compound	case	method	remark	mean O bond length [Å]
tetragonal (P42/nmc) HfO2 with Y on 6.25% of the cation sites, Ce on 3.12% of the cation sites and compensating vacancies on 1.56% of the O sites	stress-free, one quasi-random Hf29Y2CeO63 cell	r²SCAN+rVV10	the tetragonal cell is distorted, and is tetragonal only on average	2.149